Calculated properties

HfZr2NbZn8 in Cm, neutral Zn vacancy (site 3 of 4), 36-atom cell, from the pure elements
functional: PET-OMat-S (machine-learned potential)
defect formation energy: 1.75 eV

Zr2Pd3Te10 in P-1
functional: rVV10
lattice constant a: 4.061 Å
lattice constant b: 9.038 Å
lattice constant c: 12.30 Å